Computed values

ωB97M-V/SMD//B3LYP-D4 with 12 explicit outer waters and a learned potential's vibrations run on the aqueous conversion of [Ti(C6H4O2)2(H2O)2] (octahedral, singlet, ligand bound by 4 phenolic O) to [Ti(C6H4O2)(C6H5O2)(OH)(H2O)2] (octahedral, singlet, ligand bound by 3 phenolic O, protonated at phenolic O), balanced by liquid water; ligand, in any protonation state: catecholate (remark: not checked against measurements; unsure by about 10 kJ/mol) finished: standard Gibbs energy difference (products − reactants) at 25 °C = 33.0 kJ mol⁻¹
LC-ωPBE-D3(BJ)/SMD//B3LYP-D4 with no outer waters run on aqueous conversion of [Ga(C6H4O2)(H2O)4]⁺ (octahedral, singlet, ligand bound by 2 phenolic O) to [Ga(C6H5O2)(OH)(H2O)4]⁺ (octahedral, singlet, ligand bound by 1 phenolic O, protonated at phenolic O), balanced by liquid water; ligand, in any protonation state: catecholate (remark: not checked against measurements) finished: standard Gibbs energy difference (products − reactants) at 25 °C = 34.8 kJ mol⁻¹
r2SCAN-D4/SMD//B3LYP-D4 with no outer waters run on aqueous conversion of [TeCl4(H2O)2] (octahedral, singlet) to [TeCl4(H2O)] (square pyramidal, singlet), liquid water as the balancing species (remark: not checked against measurements) finished: standard Gibbs energy difference (products − reactants) at 25 °C = 3.0 kJ mol⁻¹
LC-ωPBE-D3(BJ)/SMD//B3LYP-D4 with no outer waters run on the aqueous conversion of [Ni(C6H6O7)(H2O)3] (octahedral, triplet, ligand bound by 1 alcohol OH and 2 carboxyl O, protonated at carboxyl O and coordinated alcohol O) to [Ni(C6H6O7)(H2O)4] (octahedral, triplet, ligand bound by 1 alcohol OH and 1 carboxyl O, protonated at carboxyl O and coordinated alcohol O), balanced by liquid water; ligand, in any protonation state: citrate (remark: not checked against measurements) finished: standard Gibbs energy difference (products − reactants) at 25 °C = 20.4 kJ mol⁻¹
PBE0-D3(BJ)/SMD//B3LYP-D4 with no outer waters run on the aqueous conversion of [CeF(H2O)7]²⁺ (distorted dodecahedral, doublet) to [CeF(H2O)6]²⁺ (pentagonal bipyramidal, doublet), balanced by liquid water (remark: not checked against measurements) finished: standard Gibbs energy difference (products − reactants) at 25 °C = 2.1 kJ mol⁻¹
LC-ωPBE-D3(BJ)/SMD//B3LYP-D4 with no outer waters run on aqueous conversion of [Cu(C4H4NO2)(H2O)4]⁺ (square pyramidal, doublet, ligand bound by 1 amide N) to [Cu(C4H4NO2)(H2O)3]⁺ (square planar, doublet, ligand bound by 1 amide N), balanced by liquid water; ligand, in any protonation state: succinimidate (remark: not checked against measurements) finished: standard Gibbs energy difference (products − reactants) at 25 °C = 6.0 kJ mol⁻¹
LC-ωPBE-D3(BJ)/SMD//B3LYP-D4 with no outer waters run on aqueous conversion of [Ti(NH2O)(OH)3(H2O)] (roughly octahedral, singlet, ligand bound by 1 O on N and 1 amine N) to [Ti(NH2O)(OH)3] (trigonal bipyramidal, singlet, ligand bound by 1 O on N and 1 amine N), balanced by liquid water; ligand, in any protonation state: hydroxylamine (remark: not checked against measurements) finished: standard Gibbs energy difference (products − reactants) at 25 °C = -12.7 kJ mol⁻¹
PBE0-D3(BJ)/SMD//B3LYP-D4 with no outer waters run on aqueous conversion of [In(C2H4N4)(H2O)5]³⁺ (octahedral, singlet, ligand bound by 1 ring N, protonated at ring N) to [In(C2H4N4)(H2O)6]³⁺ (pentagonal bipyramidal, singlet, ligand bound by 1 ring N, protonated at ring N), balanced by liquid water; ligand, in any protonation state: 3-amino-1,2,4-triazole (remark: not checked against measurements) finished: standard Gibbs energy difference (products − reactants) at 25 °C = 24.8 kJ mol⁻¹
LC-ωPBE-D3(BJ)/SMD//B3LYP-D4 with no outer waters run on aqueous conversion of [Zn(C3H2O4)(OH)(H2O)3]⁻ (distorted trigonal bipyramidal, singlet, ligand bound by 1 carboxyl O) to [Zn(C3H2O4)(OH)(H2O)]⁻ (tetrahedral, singlet, ligand bound by 2 carboxyl O), balanced by liquid water; ligand, in any protonation state: malonate (remark: not checked against measurements) finished: standard Gibbs energy difference (products − reactants) at 25 °C = -40.4 kJ mol⁻¹
r2SCAN-D4/SMD//B3LYP-D4 with no outer waters run on aqueous conversion of [Ru(C6H5O7)(OH)(H2O)2]⁻ (octahedral, doublet, ligand bound by 1 alcohol O and 2 carboxyl O, protonated at carboxyl O) to [Ru(C6H4O7)(H2O)3]⁻ (octahedral, doublet, ligand bound by 1 alcohol O and 2 carboxyl O), balanced by liquid water; ligand, in any protonation state: citrate (remark: not checked against measurements) finished: standard Gibbs energy difference (products − reactants) at 25 °C = 16.9 kJ mol⁻¹
r2SCAN-D4/SMD//B3LYP-D4 with no outer waters run on aqueous conversion of [Zr(H2NSO3)(OH)3(H2O)3] (capped octahedral, singlet, ligand bound by 1 sulfuryl O) to [Zr(H2NSO3)(OH)3(H2O)2] (octahedral, singlet, ligand bound by 1 sulfuryl O), balanced by liquid water; ligand, in any protonation state: sulfamate (remark: not checked against measurements) finished: standard Gibbs energy difference (products − reactants) at 25 °C = -14.3 kJ mol⁻¹
ωB97M-V/SMD//B3LYP-D4 with no outer waters run on aqueous conversion of [Hf(HO2)(OH)3(H2O)2] (distorted pentagonal bipyramidal, singlet, ligand bound by 1 O and 1 OH, protonated at coordinated O) to [Hf(HO2)(OH)3(H2O)] (octahedral, singlet, ligand bound by 1 O and 1 OH, protonated at coordinated O), balanced by liquid water; ligand, in any protonation state: peroxide (remark: not checked against measurements) finished: standard Gibbs energy difference (products − reactants) at 25 °C = 2.3 kJ mol⁻¹
r2SCAN-D4/SMD//B3LYP-D4 with no outer waters run on aqueous conversion of [Si(C2HO4)(OH)3(H2O)] (trigonal bipyramidal, singlet, ligand bound by 1 carboxyl O, protonated at carboxyl O) to [Si(C2HO4)(OH)3] (tetrahedral, singlet, ligand bound by 1 carboxyl O, protonated at carboxyl O), balanced by liquid water; ligand, in any protonation state: oxalate (remark: not checked against measurements) finished: standard Gibbs energy difference (products − reactants) at 25 °C = -18.3 kJ mol⁻¹
LC-ωPBE-D3(BJ)/SMD//B3LYP-D4 with no outer waters run on aqueous conversion of [NbO(NO3)(OH)2(H2O)2] (distorted octahedral, singlet, ligand bound by 1 O) to [NbO(NO3)(OH)2(H2O)2] (pentagonal bipyramidal, singlet, ligand bound by 2 O), ligand, in any protonation state: nitrate (remark: not checked against measurements) finished: standard Gibbs energy difference (products − reactants) at 25 °C = 18.1 kJ mol⁻¹
r2SCAN-D4/SMD//B3LYP-D4 with no outer waters run on aqueous conversion of [Hf(H3SiO4)2(OH)2(H2O)2] (octahedral, singlet, ligand bound by 2 O, protonated at O ×6) to [Hf(H3SiO4)2(OH)2(H2O)3] (pentagonal bipyramidal, singlet, ligand bound by 2 O, protonated at O ×6), balanced by liquid water; ligand, in any protonation state: silicate (remark: not checked against measurements) finished: standard Gibbs energy difference (products − reactants) at 25 °C = 22.0 kJ mol⁻¹
PBE0-D3(BJ)/SMD//B3LYP-D4 with no outer waters run on the aqueous conversion of [ScCl(OH)(H2O)4]⁺ (octahedral, singlet) to [ScCl(OH)(H2O)5]⁺ (pentagonal bipyramidal, singlet), balanced by liquid water (remark: not checked against measurements) finished: standard Gibbs energy difference (products − reactants) at 25 °C = 21.6 kJ mol⁻¹
ωB97M-V/SMD//B3LYP-D4 with no outer waters run on aqueous conversion of [Zn(CH3O3S)(H2O)5]⁺ (octahedral, singlet, ligand bound by 1 sulfuryl O) to [Zn(CH3O3S)(H2O)4]⁺ (trigonal bipyramidal, singlet, ligand bound by 1 sulfuryl O), balanced by liquid water; ligand, in any protonation state: methanesulfonate (remark: not checked against measurements) finished: standard Gibbs energy difference (products − reactants) at 25 °C = 9.9 kJ mol⁻¹
r2SCAN-D4/SMD//B3LYP-D4 with no outer waters run on aqueous conversion of [Se(OH)3]⁺ (trigonal pyramidal, singlet) to [Se(OH)3(H2O)]⁺ (seesaw, singlet), liquid water as the balancing species (remark: not checked against measurements) finished: standard Gibbs energy difference (products − reactants) at 25 °C = 1.6 kJ mol⁻¹
ωB97M-V/SMD//B3LYP-D4 with no outer waters run on aqueous conversion of [Bi(HO2)(OH)(H2O)3]⁺ (roughly square pyramidal, singlet, ligand bound by 1 O, protonated at O) to [Bi(HO2)(OH)(H2O)2]⁺ (seesaw, singlet, ligand bound by 1 O, protonated at O), balanced by liquid water; ligand, in any protonation state: peroxide (remark: not checked against measurements) finished: standard Gibbs energy difference (products − reactants) at 25 °C = -7.0 kJ mol⁻¹
r2SCAN-D4/SMD//B3LYP-D4 with no outer waters run on aqueous conversion of [NiCl2(H2O)4]⁺ (octahedral, doublet) to [NiCl2(H2O)3]⁺ (square pyramidal, quartet), liquid water as the balancing species (remark: not checked against measurements; spin-contaminated) finished: standard Gibbs energy difference (products − reactants) at 25 °C = 46.2 kJ mol⁻¹
ωB97M-V/SMD//B3LYP-D4 with 12 explicit outer waters and a learned potential's vibrations run on the aqueous conversion of [ZnF2(OH)(H2O)]⁻ (tetrahedral, singlet) to [ZnF2(OH)(H2O)3]⁻ (octahedral, singlet), balanced by liquid water (remark: not checked against measurements; unsure by about 10 kJ/mol) finished: standard Gibbs energy difference (products − reactants) at 25 °C = 8.0 kJ mol⁻¹
PBE0-D3(BJ)/SMD//B3LYP-D4 with no outer waters run on the aqueous conversion of [MoO(NH3)(OH)3(H2O)] (distorted octahedral, doublet) to [MoO(NH3)(OH)3] (trigonal bipyramidal, doublet), balanced by liquid water (remark: not checked against measurements) finished: standard Gibbs energy difference (products − reactants) at 25 °C = -10.1 kJ mol⁻¹
LC-ωPBE-D3(BJ)/SMD//B3LYP-D4 with no outer waters run on aqueous conversion of [Hf(C2H5O7P2)(OH)(H2O)3] (pentagonal bipyramidal, singlet, ligand bound by 3 phosphoryl O, protonated at alcohol O and phosphoryl O) to [Hf(C2H5O7P2)(OH)(H2O)4] (dodecahedral, singlet, ligand bound by 3 phosphoryl O, protonated at alcohol O and phosphoryl O), balanced by liquid water; ligand, in any protonation state: 1-hydroxyethane-1,1-diphosphonate (remark: not checked against measurements) finished: standard Gibbs energy difference (products − reactants) at 25 °C = 11.3 kJ mol⁻¹
PBE0-D3(BJ)/SMD//B3LYP-D4 with no outer waters run on aqueous conversion of [SrF(H2O)7]⁺ (distorted square antiprismatic, singlet) to [SrF(H2O)5]⁺ (octahedral, singlet), liquid water as the balancing species (remark: not checked against measurements) finished: standard Gibbs energy difference (products − reactants) at 25 °C = 8.5 kJ mol⁻¹